DFT results

- In2CuPSe2 (I-4m2): r²SCAN+rVV10 net magnetization 0.00 μB per atom
- PdOsNb6 (Pm-3): DFT-r2SCAN net magnetization 0.00 μB per atom
- Au4V (I4/m): DFT-r2SCAN net magnetization 0.00 μB per atom; vs measured: saturation moment per atom = 0.2 μB (0 K, approximate value, ordered alloy)
- Ir2Y6O (P2_1/c): DFT-r2SCAN (remark: the magnetic order is undecided) net magnetization 0.04 μB per atom
- K2Ca2Si2O7 (C2/m): r²SCAN+rVV10 net magnetization 0.00 μB per atom
- Sr5Ag2O8 (I4/mmm): DFT-r2SCAN net magnetization 0.00 μB per atom
- WFe2O6 (P4_2/mnm): DFT-HSE06 net magnetization 0.00 μB per atom
- In7AuTe4Se16 (I-4): r²SCAN+rVV10 net magnetization 0.00 μB per atom
- IrAl5 (I4/mcm): DFT-r2SCAN net magnetization 0.00 μB per atom
- La2InSi2 (Pbam): DFT-r2SCAN net magnetization 0.00 μB per atom
- VHfP (Pnma): DFT-r2SCAN net magnetization 0.00 μB per atom
- Ba3SnN (P63/mmc): DFT-r2SCAN net magnetization 0.17 μB per atom
- Co5Mn (P-62m): DFT-r2SCAN net magnetization 2.09 μB per atom
- CuGdS2 (P2_1/c): DFT-r2SCAN (remark: the magnetic order is undecided) net magnetization 0.00 μB per atom
- Ag2CuPO4 (P1): PBE0 net magnetization 0.00 μB per atom
- Ga2TeSe4 (I4/m): HSEsol net magnetization 0.00 μB per atom
- Bi2Mg2Ba (P-3m1): r²SCANh net magnetization 0.00 μB per atom
- Cu4CaSi3 (P4/mmm): DFT-r2SCAN net magnetization 0.00 μB per atom
- MgMnO3 (R-3): DFT-r2SCAN net magnetization 0.00 μB per atom
- CuC2H4SI (P4/n): r²SCAN+rVV10 net magnetization 0.00 μB per atom
- NiMgSi2 (P2_1/m): DFT-r2SCAN net magnetization 0.00 μB per atom
- Cr7Ho8TeO32 (I222): r²SCAN+U (remark: 4f moments left out) net magnetization 0.17 μB per atom
- Ag3GeO4 (C2): DFT-r2SCAN net magnetization 0.12 μB per atom
- Mn6N5 (C2/m): DFT-r2SCAN net magnetization 0.00 μB per atom
- ordered EuMg0.5Zn0.5 (P4/mmm): r²SCAN+rVV10 net magnetization 0.00 μB per atom
- ScNaS2 (R-3m): DFT-r2SCAN net magnetization 0.00 μB per atom
- CaOs2P2 (I4/mmm): r²SCAN+rVV10 net magnetization 0.00 μB per atom
- InAsTe3 (R3m): optB86b-vdW net magnetization 0.00 μB per atom
- NbTi4N5 (I4/m): DFT-r2SCAN net magnetization 0.00 μB per atom
- CoLaO3 (C2/c): DFT-HSE06 net magnetization 0.40 μB per atom; vs measured: CoLaO3 (perovskite, pseudocubic): saturation moment per atom = 0.7 μB (10 K, per Co, at 25 kOe in plane; epitaxial film, tensile-strained on SrTiO3/Si(100), SQUID magnetometry)
- Bi2PtSr3 (Pnma): r²SCAN+rVV10 net magnetization 0.00 μB per atom
- MgPSe2S (C2/m): r²SCAN+rVV10 net magnetization 0.00 μB per atom